First-principles data

[DFT-LDA] Pb2TiTaO6 (space group P4/mmm), +0.5% uniaxial strain along [100] (remark: doubtful): max. atomic spin moment ms = 0.000 μ_B
[GGA-PBE] Fe2Co4InSi (space group R-3m), +1% biaxial strain in the (0001) plane: max. atomic spin moment ms = 2.864 μ_B, E_strain = 1.941 meV atom⁻¹, mean in-plane stress (negative in compression) = 3.079 GPa
[WC] vanadium(II) chloride (VCl2) (space group C2/m): max. atomic spin moment ms = 2.354 μ_B
[r2SCAN+rVV10] cobalt chloride (CoCl2) (space group C2/m): max. atomic spin moment ms = 2.597 μ_B; vs experimental value: CoCl2 (rhombohedral, R-3m): ordered moment 3.1 μB (for Co, neutron diffraction)